Relaxed structures from a DFT study of these cases:
- tricarbonyl(cycloheptatriene)molybdenum adsorbed on amorphous WO3 with 4.1 OH per nm² (a model of tungsten's native oxide)
- the reaction O-H* + Mo(cht)(CO)3 → O-Mo(CO)3(cht·H)* (Mo(cht)(CO)3 = tricarbonyl(cycloheptatriene)molybdenum) on amorphous WO3 with 4.1 OH per nm² (a model of tungsten's native oxide)
- the reaction Mo(cht)(CO)3 → Mo(cht)(CO)2* + CO (Mo(cht)(CO)3 = tricarbonyl(cycloheptatriene)molybdenum) on amorphous WO3 with 4.1 OH per nm² (a model of tungsten's native oxide)
- the reaction Mo(cht)(CO)3 → C10H7MoO3* + H* (by C-H scission; Mo(cht)(CO)3 = tricarbonyl(cycloheptatriene)molybdenum) on amorphous WO3 with 4.1 OH per nm² (a model of tungsten's native oxide)

They can include metastable forms and reference structures, such as a clean host or a free molecule. Learned potentials proposed many of the starting structures, and made any amorphous part.

A slab (C10H14MoO78W24), relaxed in r2SCAN+rVV10 with the first 41 atoms held:
127
Lattice="13 0 0 -6.5 11.2583 0 0 0 32.5" pbc="T T F"
O 9.265 6.312 6
O 4.03 7.802 6.834
O 5.082 1.396 6.901
O 6.802 7.093 6.996
W 8.525 6.497 7.505
O 9.619 2.319 7.848
W 5.19 7.299 7.954
O -4.59 11.031 8.09
O 8.461 4.839 8.161
O -3.351 7.589 8.39
W 5.209 1.922 8.495
O -0.436 8.037 8.542
O 4.078 3.421 8.591
O 6.772 2.964 8.651
O 0 2.267 8.779
O 4.562 5.848 8.786
O 1.914 5.646 9.039
W 8.707 3.062 9.056
O 5.324 8.605 9.173
O 6.236 0.538 9.312
O -2.498 9.728 9.434
O 3.776 1.086 9.534
O 7.17 6.813 9.628
W -1.751 8.041 9.59
W 3.144 4.679 9.686
W -3.952 10.958 9.659
O -5.116 9.355 10.006
O -2.032 6.262 10.066
O 8.383 1.628 10.191
O 9.856 3.882 10.182
O 2.038 3.284 10.321
W 0.402 2.379 10.408
O 1.269 0.734 10.642
W 6.707 8.163 10.662
O -0.513 4.042 10.75
W 7.045 0.512 11.014
O 11.819 1.503 11.228
O 2.555 7.682 11.188
O 1.342 10.29 11.179
O 3.686 5.254 11.292
O -0.996 8.367 11.286
O 5.693 9.825 11.339
W -1.923 4.948 11.42
O 5.281 7.287 11.649
O 5.376 0.189 11.754
O -3.499 10.386 11.787
O 9.249 5.711 12.045
O 7.748 7.877 12.217
W 5.126 11.241 12.225
W 3.585 7.015 12.346
O -1.002 6.102 12.439
O 7.265 1.647 12.54
O 3.24 1.684 12.647
O 3.472 10.967 12.73
O 10.619 3.718 12.793
W 3.882 0.141 12.947
O 0.642 2.84 12.919
W -0.716 8.155 13.164
W 8.739 6.798 13.362
O -2.712 7.671 13.427
O 0.998 8.673 13.362
O 2.412 5.993 13.498
O 3.583 8.427 13.573
O -1.384 9.68 13.669
O 6.116 11.251 13.681
O 4.691 5.819 14.138
O 7.276 5.839 14.075
O 5.306 0.897 14.252
W 6.808 1.847 14.351
O 8.639 2.848 14.416
O 6.101 3.442 14.414
W 2.429 9.75 14.44
O -3.723 10.903 14.523
O 1.446 11.235 14.462
W 0.737 3.247 14.597
W 10.183 3.688 14.626
O 10.941 1.774 14.746
O 9.715 5.435 14.67
O 2.621 3.485 14.777
O -0.888 4.073 14.831
O -0.566 7.105 14.799
H -1.315 6.49 14.864
O 8.24 8.176 14.898
W 3.122 5.292 15.128
H 0.523 5.837 15.309
O 3.993 10.442 15.328
O 1.126 5.081 15.515
W 6.125 5.42 15.499
O 0.425 1.765 15.551
W -4.64 9.798 15.63
W 11.78 0.477 15.691
O 1.858 8.956 15.857
O 6.717 10.45 16.122
O 4.477 4.645 16.223
H 2.368 7.534 16.211
O 7.098 1.75 16.258
O 2.925 6.708 16.275
O 6.165 6.892 16.347
H -2.784 6.767 16.416
O 10.237 3.561 16.639
O 7.209 4.44 16.644
H 7.541 0.992 16.653
H 7.284 3.458 16.656
H 10.492 2.658 16.915
O -3.729 9.633 17.054
H -0.561 6.765 17.222
O 11.311 0.981 17.261
C -2.684 6.715 17.494
H 8.218 6.647 17.635
C -1.333 6.605 17.965
C 2.101 3.608 18.15
C 9.14 6.646 18.203
Mo -2.464 4.613 18.584
C -1.268 3.172 19.215
C 8.924 3.638 19.222
O 2.352 3.931 19.199
C -0.888 6.204 19.235
H 0.184 6.077 19.335
O -0.519 2.418 19.66
O 7.974 3.166 19.664
C -3.943 6.832 19.693
H 8.023 6.705 20.011
H -3.636 7.851 19.965
C -1.674 5.777 20.345
C -3.083 5.794 20.388
H -1.133 5.3 21.154
H 9.48 5.313 21.255

A slab (C9H14MoO77W24), relaxed in r2SCAN+rVV10 with the first 41 atoms held:
125
Lattice="13 0 0 -6.5 11.2583 0 0 0 32.5" pbc="T T F"
O 9.265 6.312 6
O 4.03 7.802 6.834
O 5.082 1.396 6.901
O 6.802 7.093 6.996
W 8.525 6.497 7.505
O 9.619 2.319 7.848
W 5.19 7.299 7.954
O -4.59 11.031 8.09
O 8.461 4.839 8.161
O -3.351 7.589 8.39
W 5.209 1.922 8.495
O -0.436 8.037 8.542
O 4.078 3.421 8.591
O 6.772 2.964 8.651
O 0 2.267 8.779
O 4.562 5.848 8.786
O 1.914 5.646 9.039
W 8.707 3.062 9.056
O 5.324 8.605 9.173
O 6.236 0.538 9.312
O -2.498 9.728 9.434
O 3.776 1.086 9.534
O 7.17 6.813 9.628
W -1.751 8.041 9.59
W 3.144 4.679 9.686
W -3.952 10.958 9.659
O -5.116 9.355 10.006
O -2.032 6.262 10.066
O 8.383 1.628 10.191
O 9.856 3.882 10.182
O 2.038 3.284 10.321
W 0.402 2.379 10.408
O 1.269 0.734 10.642
W 6.707 8.163 10.662
O -0.513 4.042 10.75
W 7.045 0.512 11.014
O 11.819 1.503 11.228
O 2.555 7.682 11.188
O 1.342 10.29 11.179
O 3.686 5.254 11.292
O -0.996 8.367 11.286
O 5.691 9.824 11.338
W -1.922 4.948 11.419
O 5.277 7.286 11.645
O 5.376 0.189 11.753
O -3.498 10.386 11.783
O 9.241 5.72 12.037
O 7.737 7.871 12.22
W 5.117 11.239 12.222
W 3.584 7.019 12.349
O -1.004 6.102 12.441
O 7.261 1.652 12.538
O 3.236 1.683 12.647
O 3.463 10.968 12.728
O 10.592 3.735 12.789
W 3.879 0.139 12.948
O 0.639 2.859 12.915
W -0.715 8.156 13.165
W 8.746 6.792 13.368
O -2.716 7.684 13.416
O 0.998 8.672 13.361
O 2.409 5.985 13.483
O 3.579 8.43 13.577
O -1.382 9.683 13.672
O 6.094 11.254 13.683
O 4.683 5.823 14.137
O 7.279 5.835 14.088
O 5.301 0.898 14.25
W 6.801 1.851 14.349
O 8.629 2.851 14.424
O 6.092 3.443 14.418
W 2.428 9.756 14.446
O -3.732 10.902 14.518
O 1.44 11.237 14.457
W 0.731 3.245 14.597
W 10.174 3.692 14.625
O 9.727 5.46 14.668
O 10.915 1.782 14.783
O 2.609 3.479 14.802
O -0.904 4.053 14.85
O -0.571 7.109 14.798
H -1.323 6.499 14.883
O 8.233 8.179 14.891
W 3.109 5.298 15.127
H 0.506 5.85 15.305
O 3.979 10.448 15.339
O 0.415 1.745 15.523
O 1.115 5.091 15.487
W 6.11 5.428 15.499
W -4.652 9.799 15.625
W 11.772 0.486 15.715
O 1.838 8.962 15.858
O 6.706 10.446 16.122
O 4.458 4.655 16.223
H 2.35 7.55 16.195
O 7.09 1.739 16.258
O 2.91 6.723 16.255
O 6.153 6.899 16.343
H -2.225 7.373 16.505
H 7.491 0.951 16.639
O 10.157 3.635 16.646
H 7.257 3.462 16.667
O 7.175 4.441 16.664
H 10.216 2.718 16.966
H 8.74 6.275 16.975
O -3.736 9.628 17.046
O 11.324 0.966 17.294
C -2.32 6.954 17.497
C -3.607 6.415 17.827
H -0.265 7.332 17.768
O 0.844 3.438 17.938
C -0.199 3.917 18.064
Mo -1.968 4.752 18.334
C -1.15 6.952 18.268
H 7.983 5.432 19.023
C 8.952 5.917 19.028
C -0.949 6.359 19.549
C 10.548 3.274 19.555
H 0.085 6.248 19.858
C -1.944 5.761 20.345
O 10.26 2.515 20.372
C -3.393 6.211 20.354
H -3.465 7.281 20.587
H 9.078 5.67 21.138
H -1.587 5.261 21.238

A slab (C9H14MoO77W24), relaxed in r2SCAN+rVV10 with the first 41 atoms held:
125
Lattice="13 0 0 -6.5 11.2583 0 0 0 32.5" pbc="T T F"
O 9.265 6.312 6
O 4.03 7.802 6.834
O 5.082 1.396 6.901
O 6.802 7.093 6.996
W 8.525 6.497 7.505
O 9.619 2.319 7.848
W 5.19 7.299 7.954
O -4.59 11.031 8.09
O 8.461 4.839 8.161
O -3.351 7.589 8.39
W 5.209 1.922 8.495
O -0.436 8.037 8.542
O 4.078 3.421 8.591
O 6.772 2.964 8.651
O 0 2.267 8.779
O 4.562 5.848 8.786
O 1.914 5.646 9.039
W 8.707 3.062 9.056
O 5.324 8.605 9.173
O 6.236 0.538 9.312
O -2.498 9.728 9.434
O 3.776 1.086 9.534
O 7.17 6.813 9.628
W -1.751 8.041 9.59
W 3.144 4.679 9.686
W -3.952 10.958 9.659
O -5.116 9.355 10.006
O -2.032 6.262 10.066
O 8.383 1.628 10.191
O 9.856 3.882 10.182
O 2.038 3.284 10.321
W 0.402 2.379 10.408
O 1.269 0.734 10.642
W 6.707 8.163 10.662
O -0.513 4.042 10.75
W 7.045 0.512 11.014
O 11.819 1.503 11.228
O 2.555 7.682 11.188
O 1.342 10.29 11.179
O 3.686 5.254 11.292
O -0.996 8.367 11.286
W -1.928 4.948 11.442
O 5.69 9.817 11.367
O 5.251 7.28 11.63
O 5.371 0.208 11.747
O -3.499 10.397 11.769
O 9.213 5.714 11.968
O 7.689 7.839 12.211
W 5.094 11.243 12.223
O -1.002 6.105 12.443
W 3.582 7.03 12.356
O 7.267 1.647 12.546
O 3.21 1.691 12.654
O 3.438 10.984 12.729
O 10.633 3.754 12.828
W 3.866 0.149 12.943
O 0.586 2.93 13.023
W -0.731 8.18 13.163
O -2.748 7.762 13.265
W 8.791 6.757 13.351
O 0.991 8.664 13.376
O 2.422 5.968 13.498
O 3.568 8.437 13.581
O 12.541 0.063 13.693
O -1.371 9.717 13.672
O 7.272 5.813 14.085
O 5.28 0.911 14.24
O 4.681 5.854 14.169
W 6.785 1.847 14.348
O 8.6 2.898 14.434
O 6.071 3.439 14.42
O 9.762 5.558 14.549
W 2.419 9.763 14.465
O -3.733 10.896 14.502
O 1.428 11.245 14.478
W 0.698 3.258 14.709
W 10.16 3.692 14.667
O -0.693 7.139 14.798
O 2.572 3.49 14.911
H -1.453 6.529 14.854
O 8.28 8.144 14.881
O 10.845 1.811 14.985
O -0.959 4.026 15.041
W 3.098 5.318 15.155
H 0.458 5.886 15.316
O 3.961 10.438 15.345
O 1.082 5.143 15.5
W 6.122 5.435 15.481
O 0.39 1.718 15.577
W -4.637 9.769 15.606
W 11.766 0.464 15.78
O 1.819 8.953 15.866
O 6.707 10.38 16.055
O 4.466 4.672 16.232
H 2.349 7.566 16.213
O 7.042 1.737 16.262
O 2.91 6.736 16.289
O 6.223 6.883 16.362
O 9.881 3.948 16.637
H 7.548 1.017 16.652
H 7.059 3.399 16.675
O 7.179 4.38 16.672
H 8.916 4.111 16.772
H -1.962 7.493 16.791
H 8.833 6.69 17.029
O -3.738 9.624 17.043
O 11.431 0.752 17.419
C -2.198 7.037 17.743
O 0.582 3.4 17.899
C -3.567 6.654 17.934
C -0.467 3.856 18.07
H -0.136 7.1 18.182
Mo -2.182 4.753 18.393
C -1.1 6.811 18.589
H 7.805 5.798 18.944
C 8.831 6.127 19.052
C 10.155 3.191 19.441
C -1.072 6.103 19.826
O 9.772 2.366 20.141
H -0.089 5.851 20.207
C -3.581 6.223 20.437
C -2.206 5.579 20.477
H -3.531 7.271 20.758
H 8.769 5.699 21.136
H -1.997 4.953 21.337

A slab (C10H14MoO78W24), relaxed in r2SCAN+rVV10 with the first 41 atoms held:
127
Lattice="13 0 0 -6.5 11.2583 0 0 0 32.5" pbc="T T F"
O 9.265 6.312 6
O 4.03 7.802 6.834
O 5.083 1.396 6.901
O 6.802 7.093 6.996
W 8.525 6.497 7.505
O 9.619 2.319 7.848
W 5.19 7.299 7.954
O -4.59 11.031 8.09
O 8.461 4.839 8.161
O -3.351 7.589 8.39
W 5.209 1.922 8.495
O -0.436 8.037 8.541
O 4.078 3.421 8.591
O 6.772 2.964 8.651
O 0 2.267 8.779
O 4.562 5.848 8.786
O 1.914 5.646 9.039
W 8.707 3.062 9.056
O 5.324 8.605 9.173
O 6.236 0.538 9.312
O -2.498 9.727 9.434
O 3.776 1.086 9.534
O 7.17 6.813 9.628
W -1.751 8.041 9.59
W 3.143 4.679 9.686
W -3.952 10.958 9.659
O -5.116 9.355 10.006
O -2.032 6.262 10.066
O 8.383 1.628 10.191
O 9.856 3.882 10.182
O 2.038 3.284 10.321
W 0.402 2.379 10.408
O 1.269 0.734 10.642
W 6.707 8.163 10.662
O -0.513 4.042 10.75
W 7.045 0.512 11.014
O 11.819 1.503 11.228
O 2.555 7.682 11.188
O 1.342 10.29 11.179
O 3.686 5.254 11.291
O -0.996 8.367 11.286
W -1.931 4.974 11.407
O 5.736 9.84 11.387
O 5.289 7.309 11.647
O 5.358 0.234 11.738
O -3.496 10.419 11.784
O 9.293 5.662 12.056
O 7.77 7.797 12.189
W 3.586 6.978 12.312
W 5.137 11.252 12.255
O -1.007 6.09 12.451
O 7.293 1.594 12.566
O 3.197 1.711 12.693
O 10.68 3.636 12.788
O 3.489 10.936 12.756
W 3.88 0.173 12.953
O 0.57 2.973 13.069
W -0.718 8.172 13.184
W 8.753 6.765 13.385
O -2.723 7.672 13.426
O 0.991 8.65 13.394
O 2.336 6.029 13.533
O 3.571 8.346 13.628
O -1.383 9.709 13.65
O 12.606 0.078 13.723
O 7.256 5.797 14.081
O 5.304 0.918 14.241
O 4.633 5.639 14.165
W 6.934 1.636 14.426
O 8.607 2.799 14.392
W 10.193 3.608 14.534
W 2.507 9.678 14.468
O -3.7 10.872 14.526
O 1.419 11.191 14.452
O 6.167 3.363 14.59
O 9.694 5.366 14.635
W 0.667 3.312 14.753
O -0.621 7.165 14.845
O 10.884 1.791 14.869
O 8.185 8.14 14.87
O 2.569 3.494 15.013
H -1.446 6.695 15.048
O -0.995 4.051 15.096
W 3.066 5.315 15.068
H 0.413 5.923 15.294
O 4.006 10.484 15.35
W 6.285 5.041 15.457
O 1.044 5.178 15.493
W -4.613 9.752 15.621
O 0.396 1.794 15.667
W 11.811 0.48 15.783
O 1.985 8.905 15.918
O 6.77 10.436 16.121
O 7.144 1.501 16.309
O 4.537 4.509 16.344
O 6.029 6.744 16.32
H 2.457 7.436 16.329
O 2.996 6.593 16.382
O 7.423 4.502 16.631
H 7.458 0.696 16.733
O 9.878 3.549 16.724
H 8.928 3.748 16.913
H 4.438 8.524 16.872
O -3.706 9.536 17.045
H 10.129 2.714 17.151
H 4.451 4.28 17.29
O 11.361 0.887 17.383
C 6.134 7.442 17.466
C 5.176 8.455 17.658
H 7.549 6.036 18.216
C 7.132 7.016 18.415
C 5.011 9.326 18.783
H 4.055 9.837 18.814
O 4.569 4.112 19.078
H -5.134 9.732 19.111
C 4.827 5.228 19.332
Mo 5.112 7.118 19.605
C 7.502 7.662 19.576
C 3.139 7.157 19.748
O 1.988 7.134 19.782
C 7.318 9.133 19.849
C 5.853 9.486 19.858
H 8.178 7.118 20.225
H 5.485 10.089 20.679
H -5.258 9.362 20.826
C 5.303 6.843 21.564
O 5.452 6.711 22.696

A slab (C10H14MoO78W24), relaxed in r2SCAN+rVV10 with the first 41 atoms held:
127
Lattice="13 0 0 -6.5 11.2583 0 0 0 32.5" pbc="T T F"
O 9.265 6.312 6
O 4.03 7.802 6.834
O 5.083 1.396 6.901
O 6.802 7.093 6.996
W 8.525 6.497 7.505
O 9.619 2.319 7.848
W 5.19 7.299 7.954
O -4.59 11.031 8.09
O 8.461 4.839 8.161
O -3.351 7.589 8.39
W 5.209 1.922 8.495
O -0.436 8.037 8.541
O 4.078 3.421 8.591
O 6.772 2.964 8.651
O 0 2.267 8.779
O 4.562 5.848 8.786
O 1.914 5.646 9.039
W 8.707 3.062 9.056
O 5.324 8.605 9.173
O 6.236 0.538 9.312
O -2.498 9.727 9.434
O 3.776 1.086 9.534
O 7.17 6.813 9.628
W -1.751 8.041 9.59
W 3.143 4.679 9.686
W -3.952 10.958 9.659
O -5.116 9.355 10.006
O -2.032 6.262 10.066
O 8.383 1.628 10.191
O 9.856 3.882 10.182
O 2.038 3.284 10.321
W 0.402 2.379 10.408
O 1.269 0.734 10.642
W 6.707 8.163 10.662
O -0.513 4.042 10.75
W 7.045 0.512 11.014
O 11.819 1.503 11.228
O 2.555 7.682 11.188
O 1.342 10.29 11.179
O 3.686 5.254 11.291
O -0.996 8.367 11.286
W -1.931 4.974 11.41
O 5.732 9.834 11.397
O 5.281 7.298 11.64
O 5.358 0.233 11.737
O -3.498 10.409 11.781
O 9.284 5.672 12.053
O 7.756 7.812 12.195
W 3.587 6.984 12.315
W 5.13 11.253 12.254
O -1.008 6.092 12.459
O 7.295 1.585 12.572
O 3.194 1.703 12.683
O 10.647 3.639 12.795
O 3.482 10.933 12.764
W 3.877 0.166 12.947
O 0.57 2.945 13.06
W -0.722 8.162 13.182
W 8.75 6.766 13.379
O -2.727 7.67 13.436
O 0.989 8.652 13.392
O 2.331 6.014 13.523
O 3.575 8.337 13.624
O -1.389 9.701 13.644
O 12.593 0.085 13.723
O 7.251 5.785 14.064
O 5.296 0.91 14.243
O 4.629 5.636 14.155
W 6.922 1.628 14.429
O 8.601 2.802 14.41
W 10.177 3.627 14.538
W 2.487 9.673 14.461
O -3.709 10.874 14.519
O 1.407 11.197 14.469
O 6.158 3.357 14.582
W 0.662 3.297 14.741
O 9.689 5.384 14.671
O -0.617 7.165 14.848
O 10.88 1.801 14.899
O 8.165 8.147 14.868
O 2.569 3.49 14.98
O -0.994 4.048 15.064
W 3.064 5.305 15.059
H -1.441 6.696 15.056
H 0.415 5.909 15.301
W 6.284 5.039 15.443
O 4.003 10.475 15.357
O 1.046 5.163 15.495
W -4.628 9.758 15.614
O 0.394 1.789 15.669
W 11.786 0.476 15.79
O 1.979 8.897 15.912
O 6.758 10.445 16.126
O 7.113 1.512 16.318
O 4.533 4.509 16.33
O 6.023 6.742 16.302
H 2.448 7.434 16.319
O 2.99 6.592 16.362
O 7.419 4.503 16.62
H 7.446 0.718 16.747
O 9.886 3.571 16.74
H 8.938 3.769 16.929
H 4.428 8.515 16.863
O -3.714 9.538 17.032
H 10.133 2.732 17.161
H 4.449 4.237 17.266
O 11.349 0.875 17.396
C 6.125 7.432 17.452
C 5.165 8.442 17.65
H 7.544 6.027 18.196
C 7.124 7.003 18.4
C 4.994 9.304 18.781
H 4.036 9.812 18.814
O 4.583 4.079 19.054
H -5.155 9.717 19.11
C 4.832 5.196 19.309
Mo 5.101 7.088 19.587
C 7.491 7.644 19.565
O 1.976 7.08 19.734
C 3.127 7.112 19.712
C 7.301 9.112 19.846
C 5.834 9.458 19.858
H 8.168 7.097 20.211
H 5.464 10.053 20.684
H -5.274 9.338 20.823
C 5.282 6.809 21.546
O 5.428 6.674 22.678

A slab (C10H14MoO78W24), relaxed in r2SCAN+rVV10 with the first 41 atoms held:
127
Lattice="13 0 0 -6.5 11.2583 0 0 0 32.5" pbc="T T F"
O 9.265 6.312 6
O 4.03 7.802 6.834
O 5.082 1.396 6.901
O 6.802 7.093 6.996
W 8.525 6.497 7.505
O 9.619 2.319 7.848
W 5.19 7.299 7.954
O -4.59 11.031 8.09
O 8.461 4.839 8.161
O -3.351 7.589 8.39
W 5.209 1.922 8.495
O -0.436 8.037 8.541
O 4.078 3.421 8.591
O 6.772 2.964 8.651
O 0 2.267 8.779
O 4.562 5.848 8.786
O 1.914 5.646 9.039
W 8.707 3.062 9.056
O 5.324 8.605 9.173
O 6.236 0.538 9.312
O -2.498 9.728 9.434
O 3.776 1.086 9.534
O 7.17 6.813 9.628
W -1.751 8.041 9.59
W 3.144 4.679 9.686
W -3.952 10.958 9.659
O -5.116 9.355 10.006
O -2.032 6.262 10.066
O 8.383 1.628 10.191
O 9.856 3.882 10.182
O 2.038 3.284 10.321
W 0.402 2.379 10.408
O 1.269 0.734 10.642
W 6.707 8.163 10.662
O -0.513 4.042 10.75
W 7.045 0.512 11.014
O 11.819 1.503 11.228
O 2.555 7.682 11.188
O 1.342 10.29 11.179
O 3.686 5.254 11.291
O -0.996 8.367 11.286
W -1.929 4.972 11.41
O 5.733 9.834 11.405
O 5.275 7.301 11.638
O 5.356 0.227 11.737
O -3.499 10.405 11.776
O 9.282 5.67 12.043
O 7.754 7.809 12.191
W 3.588 6.987 12.319
W 5.123 11.255 12.253
O -1.008 6.09 12.46
O 7.279 1.594 12.572
O 3.189 1.695 12.692
O 10.642 3.636 12.794
O 3.472 10.936 12.76
W 3.874 0.157 12.947
O 0.584 2.952 13.07
W -0.727 8.163 13.18
W 8.75 6.756 13.374
O -2.731 7.672 13.426
O 0.982 8.661 13.392
O 2.31 6.003 13.498
O 3.567 8.342 13.621
O -1.395 9.7 13.647
O 12.576 0.104 13.724
O 7.232 5.77 14.013
O 4.611 5.684 14.128
O 5.285 0.904 14.246
W 6.909 1.635 14.432
O 8.576 2.817 14.406
W 10.166 3.619 14.537
W 2.478 9.685 14.457
O -3.719 10.853 14.513
O 1.402 11.215 14.475
O 6.105 3.352 14.621
O 9.68 5.385 14.657
W 0.659 3.306 14.751
O -0.624 7.165 14.847
O 10.856 1.812 14.933
O 8.159 8.119 14.874
O 2.577 3.498 15.02
W 3.051 5.326 15.045
O -0.997 4.051 15.053
H -1.448 6.696 15.054
H 0.406 5.921 15.284
W 6.273 5.068 15.419
O 3.993 10.482 15.35
O 1.039 5.177 15.483
W -4.636 9.738 15.611
O 0.381 1.795 15.674
W 11.782 0.472 15.801
O 1.972 8.907 15.909
O 6.751 10.429 16.113
O 7.088 1.524 16.325
O 2.983 6.617 16.329
O 5.962 6.736 16.284
H 2.462 7.478 16.285
O 4.506 4.525 16.363
H 4.425 3.569 16.492
O 7.454 4.56 16.564
O 9.876 3.614 16.732
H 7.436 0.738 16.758
H 8.931 3.857 16.904
H 4.341 8.465 16.882
O -3.723 9.531 17.031
H 10.082 2.775 17.171
O 11.36 0.837 17.415
C 6.073 7.425 17.443
C 5.082 8.4 17.664
H 7.569 6.071 18.132
C 7.109 7.024 18.36
C 4.88 9.222 18.816
H 3.902 9.689 18.867
H -5.305 9.766 19.117
O 4.935 3.889 19.283
C 5.024 5.038 19.381
C 7.471 7.662 19.528
Mo 5.097 7 19.562
O 1.987 6.723 19.7
C 3.132 6.856 19.675
C 7.205 9.109 19.848
C 5.72 9.362 19.899
H 8.184 7.136 20.152
H 5.331 9.909 20.749
H -5.363 9.337 20.821
C 5.255 6.809 21.529
O 5.384 6.745 22.671

A slab (C10H14MoO78W24), relaxed in r2SCAN+rVV10 with the first 41 atoms held:
127
Lattice="13 0 0 -6.5 11.2583 0 0 0 32.5" pbc="T T F"
O 9.265 6.312 6
O 4.03 7.802 6.834
O 5.083 1.396 6.901
O 6.802 7.093 6.996
W 8.525 6.497 7.505
O 9.619 2.319 7.848
W 5.19 7.299 7.954
O -4.59 11.031 8.09
O 8.461 4.839 8.161
O -3.351 7.589 8.39
W 5.209 1.922 8.495
O -0.436 8.037 8.541
O 4.078 3.421 8.591
O 6.772 2.964 8.651
O 0 2.267 8.779
O 4.562 5.848 8.786
O 1.914 5.646 9.039
W 8.707 3.062 9.056
O 5.324 8.605 9.173
O 6.236 0.538 9.312
O -2.498 9.727 9.434
O 3.776 1.086 9.534
O 7.17 6.813 9.628
W -1.751 8.041 9.59
W 3.143 4.679 9.686
W -3.952 10.958 9.659
O -5.116 9.355 10.006
O -2.032 6.262 10.066
O 8.383 1.628 10.191
O 9.856 3.882 10.182
O 2.038 3.284 10.321
W 0.402 2.379 10.408
O 1.269 0.734 10.642
W 6.707 8.163 10.662
O -0.513 4.042 10.75
W 7.045 0.512 11.014
O 11.819 1.503 11.228
O 2.555 7.682 11.188
O 1.342 10.29 11.179
O 3.686 5.254 11.291
O -0.996 8.367 11.286
O 5.682 9.828 11.327
W -1.922 4.955 11.438
O 5.371 0.17 11.741
O 5.278 7.294 11.652
O -3.506 10.395 11.771
O 9.265 5.736 12.034
O 7.767 7.876 12.194
W 5.111 11.236 12.223
O -0.988 6.102 12.446
W 3.582 7.044 12.367
O 7.22 1.671 12.504
O 3.232 1.7 12.604
O 3.458 10.973 12.726
O 10.624 3.722 12.763
W 3.869 0.16 12.933
O 0.62 2.854 12.896
W -0.718 8.164 13.199
O 1.011 8.727 13.319
W 8.75 6.799 13.378
O 2.382 5.995 13.481
O -2.687 7.652 13.463
O 3.572 8.447 13.578
O -1.397 9.69 13.666
O 6.105 11.232 13.672
O 7.224 5.89 14.026
O 4.653 5.866 14.125
O 5.278 0.929 14.224
W 6.78 1.893 14.319
O 8.613 2.803 14.307
O 6.081 3.496 14.36
W 2.361 9.772 14.428
O 7.907 0.014 14.455
O -3.745 10.926 14.495
W 0.706 3.246 14.582
W 10.149 3.641 14.625
O 9.615 5.361 14.607
O 10.928 1.753 14.707
O 2.593 3.497 14.774
O -0.936 4.03 14.857
O -0.488 7.235 14.853
O 8.234 8.19 14.867
W 3.083 5.308 15.117
O 3.949 10.454 15.344
H 0.455 5.811 15.375
O 0.426 1.754 15.514
O 1.088 5.066 15.521
W 6.096 5.466 15.455
H -1.256 7.183 15.465
W -4.663 9.815 15.605
W 11.752 0.461 15.683
O 1.793 8.992 15.849
O 6.684 10.443 16.099
O 7.023 1.89 16.215
O 4.466 4.674 16.198
O 2.877 6.737 16.232
H 2.282 7.536 16.224
O 6.16 6.912 16.328
H 7.263 3.479 16.5
O 10.009 3.509 16.579
O 7.299 4.476 16.586
O -2.439 7.217 16.736
H 7.434 1.271 16.839
H 10.48 2.77 17.01
O -3.768 9.69 17.035
O 11.347 1.026 17.25
C -3.122 6.37 17.176
Mo 8.981 4.939 18.072
H 6.158 3.138 18.268
H 9.339 1.01 18.381
H 0.996 10.836 18.64
C 8.449 1.431 18.841
C 7.379 0.596 19.004
C 7.985 6.319 19.018
C 6.166 3.313 19.346
C -2.541 5.191 19.297
C 8.597 2.717 19.477
H 5.528 4.173 19.547
O 7.401 7.163 19.55
C 6.199 0.862 19.778
C 7.57 3.556 19.831
H 9.575 2.884 19.921
C 5.673 2.077 20.031
O -1.641 5.373 20.004
H -0.789 11.251 20.208
H 7.715 4.259 20.643
H 4.853 2.164 20.736
